Computed values

Compound  Space group  Case  experimental value  Theory  Remark  Result
hexagonal Sc₂CSe  P6₃/mmc, #194  -  -  r2SCAN  -  formation enthalpy -1.39 eV per atom
Cs2HgCl4  Pnma  -  -  r2SCAN  -  ion-clamped dielectric constant (r²SCAN) 2.82
rhombohedral ScTi₂B₆  R3̄m, #166  -  -  r2SCAN  -  volumetric mass density 4.22 g/cm3; E_compound − E_competing phases 11 meV atom⁻¹; cohesive energy 6.65 eV per atom; DOS at EF 0.21 per eV per atom
triclinic Hf₄Zr₃SbO₁₆  P1, #1  -  -  r2SCAN  -  volume per atom 11.5 Å³ per atom
monoclinic KLa₅C₂Cl₁₀  P2₁/c, #14  -  -  r2SCAN+rVV10  -  formation enthalpy -2.36 eV per atom
monoclinic Ti₂V₂O₉  C2/m, #12  -  -  HSE06  -  calculated band gap 3.32 eV
monoclinic K₇Cu₆Au₂₂  C2/m, #12  -  -  r2SCAN  -  bulk elastic modulus 57 GPa
monoclinic Li₃BiMg₂O₆  C2/m, #12  -  -  r2SCAN+rVV10  -  volume per atom 9.8 Å³ per atom
orthorhombic Ti₃N₄  Cmmm, #65  -  -  r2SCAN  -  volumetric mass density 4.52 g/cm3; cohesive energy 6.25 eV per atom; DOS at EF 0.176 per eV per atom
cubic IrPtZn₂  Fm3̄m, #225  -  -  r2SCAN  -  formation enthalpy -0.41 eV per atom
Sr3ZrTi2N6  Pmmn  (001) surface  -  r2SCAN  on (001), C next to Sr, H to N  dissociative chemisorption energy of CH₄ with fragments on neighbouring sites at the r²SCAN level 0.12 eV
ScAlO₃ perovskite  -  Cl interstitial (Clᵢ)  -  r2SCAN, against HSE06's band edges  -  donor CTL below the CB minimum 3.66 eV; defect acceptor level above the valence band edge 2.92 eV; energy separation between the deepest defect level and the nearest band edge 2.92 eV
cubic Zr₃As₃Te  I4̄3m, #217  (100) surface plane  -  r2SCAN  on (100), next to Zr  dissociative adsorption barrier of gas-phase CO₂ (r2SCAN) 0.84 eV; r2SCAN E_act for CO₂_ads dissociation 1.16 eV; r²SCAN transition state energy for dissociative chemisorption of CO₂ 0.84 eV; dissociative chemisorption energy of CO₂ with fragments on neighbouring sites at the r²SCAN level 0.20 eV
rhombohedral La₂ThO₅  R3̄m, #166  -  -  r2SCAN  -  net magnetization 0.00 μB/atom
rhombohedral CaSn₂As₂  R3̄m, #166  non-spin-polarized  -  r2SCAN+rVV10  -  volume per atom 25.9 Å³ per atom
rhombohedral LuAl₂₃B₄₈  R3̄m, #166  -  -  PBEsol  -  volumetric mass density 3.53 g/cm3; E_compound − E_competing phases 17 meV atom⁻¹; DOS at EF 0.13 per eV per atom
trigonal AlBPN  P3m1, #156  -  -  HSE06  -  calculated smallest valence-to-conduction band separation at the same k-point 2.19 eV; volumetric mass density 3.01 g/cm3; E_compound − E_competing phases 208 meV atom⁻¹
tetragonal AlPaO₄  I4₁/amd, #141  -  -  r2SCAN  -  net magnetization 0.00 μB/atom
orthorhombic SrCuSbSeS₂  Pmn2₁, #31  -  -  r2SCAN+rVV10  -  calculated smallest valence-to-conduction band separation at the same k-point 1.01 eV
trigonal ZrGe₂O₆  P3̄1m, #162  -  -  HSE06  -  calculated band gap 5.33 eV
tetragonal Sr₂ZnGaAsO₃  P4/nmm, #129  -  -  r2SCAN  -  volumetric mass density 5.73 g/cm3; E_compound − E_competing phases -10 meV atom⁻¹; cohesive energy 4.49 eV per atom
La2S3  Ia-3  -  La2S3 (phase not stated): band gap 2.8 eV  HSE06  -  calculated band gap 3.35 eV
Bi5GaSi6O21  P1  -  -  B3LYP  -  formation enthalpy -2.21 eV per atom
monoclinic CaNdNiTaO₆  Pc, #7  -  -  HSE06, on the structure from r2SCAN+U, of the electrons alone, at long wavelengths  -  refractive index (RI) 2.071; double refraction 0.026